Q: What does HISS + transition-state theory with r2SCAN prefactors give for an O vacancy in amorphous In-Ga-Zn oxide (In:Ga:Zn = 2:1:3) (mean over samples) (remark: a learned potential made the glass; not checked against measurements)?
A: The effective activation energy of defect diffusion, charge state +2, 100 to 400 °C is 1.56 eV.

Q: What does LC-ωPBE-D3(BJ)/SMD//B3LYP-D4 give for the aqueous cleavage of the Si-N bond of Si(OH)3-NH2 (a cluster model of silicon nitride) by HF2⁻ with NH4⁺ (3 further explicit waters, etchant at 1 mol/L, its parts already together, associative path) (remark: this method missed its lab check; ωB97M-V's Si-N barriers are far below those from measured etch rates)?
A: The ΔG‡ at 25 °C (maximum rise in G from the reactants or any prior minimum) is 21.8 kJ mol⁻¹ and the log10 k (Eyring, per bond, k in s⁻¹, 25 °C, 1 M preassociated etchant) is 9.0.

Q: What does RPBE give for a single Mo adatom on Ru(0001) with a quarter monolayer of O (remark: not checked against measurements; a lower site may have been missed; the adatom is metastable, as it's lower once it enters or rearranges the surface; it may sink or react before it hops; the added element's arrangement is assumed)?
A: The activation energy for adatom hopping along the easiest direction is 1.326 eV.

Q: What does LDA give for polar orthorhombic Hf0.5Zr0.5O2 (space group 29) with a cation-site Ti fraction of 6.25% ((001) film with εxx = εyy = 0% in the film plane, one Hf15Zr15Ti2O64 SQS supercell, all polar units switched together via the tetragonal phase) (remark: the same calculation in r2SCAN+rVV10 missed its lab check; real films switch at far lower fields)?
A: The theoretical intrinsic coercivity from the steepest slope of the polarization-reversal path, forward is 12.0 MV/cm and the intrinsic Ec from the steepest slope of the path (backward) is 15.7 MV/cm.

Q: What does r2SCAN-D4//ωB97X-D3(BJ) give for the gas-phase DEA channel Ir(OH)3 + e⁻ → Ir(OH)2 + OH⁻ (remark: not checked against measurements; a ground state's spin is unsure)?
A: The Eth (thermochemical, 0 K) is 1.71 eV.

Task: estimate the r2SCAN+rVV10//PBE0-D3(BJ) result for the gas-phase reaction Al(CH3)2Cl → Al(CH3)Cl + CH3 (remark: not checked against measurements).
Answer: enthalpy of reaction at 298 K 320.7 kJ mol⁻¹

Q: What does PBEsol ΔSCF on r2SCAN+rVV10 geometries give for a Cl atom (in Cl4Ta; bonded to Ta, and to Hf of the surface; Cl-Ta 2.44 Å, Cl-surface Hf 2.81 Å) of the adsorbed product of the step O-H* + TaCl5 → O-TaCl4* + HCl on hydroxylated monoclinic HfO2(-111), with 2.3 terminal OH and 2.3 bridging OH per nm² (coverage 0.76 per nm²) (remark: its lab check passed, but had no case like this; the product may have lower forms)?
A: The BE(Cl 2p3/2) relative to E_vac of the surface prior to adsorption (single-line experimental calibration) is 203.72 eV.

Task: estimate the r²SCAN result for P substituting for Al at the Σ3 (111)[1-10] symmetric tilt grain boundary in CsCl-type NiAl (7.04 solute atoms per nm²).
Answer: nearest-neighbour P–Ni spacing (minimum) 2.30 Å, nearest-neighbour P–Al spacing (minimum) 2.81 Å, q_Bader(P solute) -0.64 e and increase in normal expansion over the pure, solute-free grain boundary 0.09 Å